First-principles data

| Formula | Space group | Case | Functional | Remark | Result |
|---|---|---|---|---|---|
| W_Hf near the a-HfO2/monolayer WSe2 interface | - | 3.4 Å into the amorphous HfO2 from interface 1, at a site bonded to 6 O | HSE06+D3(BJ) | one site in one model | total spin magnetization in charge state +2 0.00 μB; W–O bond length, the shortest bond of the W atom, in charge state +2 1.791 angstrom; IAO-based partial atomic charge on W at total charge +2 2.01 e |
| CH4 on hydroxylated MgO(111) bearing 13.1 bridging OH groups per nm² | - | coverage 1.09 per nm², intact | r²SCAN+rVV10 | not checked against measurements | energy of adsorption, negative when adsorption is favorable -0.13 eV |
| HfB2 | No. 191 | (0001) face, AlB2-type structure, 17.4 Å slab, relaxed in the 1×1 cell, cut between atomic planes 1.74 Å apart, with B outermost on one side and Hf on the other, on the side cut with Hf outermost, for the B atom 1.68 Å below the outermost atom | r2SCAN | r2SCAN probably overstates the clean faces' magnetism | outward displacement from the ideal bulk position 0.02 angstrom; lateral atomic relaxation from the bulk-truncated position 0.00 angstrom; Bader effective charge Q -0.88 e; closest B–B separation 1.811 angstrom; magnetic moment on the atom 0.00 μB |
| antipolar Pbca phase of ZrO2 with Al and W substituted on 6.25% and 3.12% of the cation sites, respectively | - | stress-free, one quasi-random Zr29Al2WO64 cell | r²SCAN+rVV10 | - | mean Bader charge on Al atoms 2.59 e; mean Bader charge on Zr atoms 2.69 e; mean Bader charge on W atoms 3.13 e; mean Bader charge on O atoms -1.35 e |
| NbAs | I41md | free-standing 0.68 nm thick (112) film, 6 atomic layers, unlike faces with the top one Nb-terminated, with 3.2 Cl atoms/nm² adsorbed in an ordered layer on the top face, 300 K, current along [11-1] | r2SCAN | not checked against measurements; magnetic here, unlike the bulk, perhaps spuriously; functionals differ widely on its moments; very sensitive to the Fermi level | ballistic conductance per unit width at E − E_F = -0.2 eV 0.773 G₀/nm; ballistic conductance per unit width at E − E_F = -0.1 eV 0.336 G₀/nm; ballistic conductance per unit width at E − E_F = +0.1 eV 1.57 G₀/nm; ballistic conductance per unit width at E − E_F = +0.2 eV 2.46 G₀/nm |
| reaction Hf(N(CH3)2)2(NH3)(Cp)* → Hf(N(CH3)2)2(NH2)(Cp)* + H* on Hf/N-terminated HfN(100) | - | - | harmonic transition-state theory on RPBE//rev-vdW-DF2 | the barrier may be too low, as DFT didn't follow the whole path | base-10 logarithm of the forward reaction rate constant in s⁻¹ at 200 °C 5.1; base-10 logarithm of the forward reaction rate constant in s⁻¹ at 300 °C 6.5; base-10 logarithm of the forward reaction rate constant in s⁻¹ at 400 °C 7.5; base-10 logarithm of the per-site reverse rate constant in s⁻¹ at 300 °C and unit coverages -9.7 |
| amorphous InZnO_x (In/Zn = 5/1) | - | O atom (bonded to 4 In; 3.05 Å from the defect) at an O vacancy (charge 0; the missing O was bonded to 3 In; nearest metals In at 1.6 Å, In at 1.7 Å, In at 2.0 Å and In at 3.8 Å) | r2SCAN | not checked against measurements; a learned potential made the glass; with the core hole its sign may differ | O 1s BE shift (initial state only) vs. mean O BE of the defect-free film 0.10 eV; O 1s binding energy shift without final-state effects, relative to the same atom in the absence of the defect 0.10 eV |
| oxygen vacancy (V_O) close to the interface between amorphous ZrO2 and amorphous Al2O3 | - | 1.9 Å into the amorphous Al2O3 from interface 1 | HISS | one site in one model; a metastable level in HSE06; includes a wider rearrangement of the stack; the same calculation in HSE06 missed its lab check | ε(+1/0) − E_VBM, a-ZrO2 3.60 eV |
| interfacial Co in a coherent heterostructure of Cu(111) and two h-BN layers | - | one solute atom per 0.66 nm², matched at 1:1 surface cells, rotated by 0°, BN strained by 0.7% and 0.7% | r²SCAN+rVV10 | not checked against measurements; an idealized interface, with no sites tried inside the BN | ΔE_seg (free surface) for a solute moving from a bulk Cu substitutional site onto the Cu fracture surface, negative if bound 0.01 eV |
| sphalerite (ZnS) | - | Al_Zn-Na_Zn associate, charge 0, Cs symmetry, local vibrational mode: the 3rd highest of 5 found about its light atoms | r2SCAN | the defect has a further local mode, which wasn't calculated | harmonic frequency 422 1/cm; harmonic frequency calculated in the 64-atom host supercell with one k-point 422 1/cm |
| Ni at the Σ5 (210)[001] symmetric tilt grain boundary in bcc Mo | - | substituting for Mo, 1.13 solute atoms per nm² | r²SCAN + Landauer transport | this method missed its lab check on pure metals' clean boundaries; may not be converged | segregation-induced change in GB specific resistance -0.038 fΩ m²; AR 0.908 fΩ m²; ⟨R⟩, average electron reflection probability 52.4 %; conductance per area from the Landauer formula 0.5769 ×10¹⁵ S/m² |
| amorphous GaZnO_x (Ga/Zn = 5/1) | - | Ga atom (bonded to 5 O; 3.93 Å from the defect) at interstitial H (charge -1; as a hydroxyl; nearest metals Ga at 2.4 Å, Ga at 2.6 Å, Zn at 2.6 Å, Ga at 2.7 Å and Zn at 2.9 Å) | LAK on r²SCAN geometries | such values missed their lab check; a learned potential made the glass; metals trap two of the electrons; includes a lasting rearrangement of the glass | nuclear quadrupole coupling constant C_Q of ⁷¹Ga -4.4 MHz |